DFT results

formula & symmetry & method & result \\
\hline
K2IrCl5·H2O & Pnma & r²SCAN & bulk modulus K 18 GPa \\
Mn5B6 & Cmmm & r²SCAN & G-modulus 190 GPa; E-modulus 453 GPa; Poisson's ratio ν 0.19; mass per unit volume 6.24 g cm⁻³; bulk modulus under hydrostatic loading 244 GPa; A^U 0.10 \\
CsTlHgS$_{2}$ & P2/c & r²SCAN+rVV10 & m$_{e}$* (12° from [10$\bar{1}$]) 0.36 m₀; electron effective mass along the b axis 0.38 m₀; m$_{e}$* (7° from [101]) 0.48 m₀ \\
RbNaTeBr6 & P312 & r²SCAN+rVV10 & nearest-neighbour Te–Br distance 2.72 Å; nearest-neighbour Na–Br distance 2.91 Å; nearest-neighbour Rb–Br distance 3.37 Å \\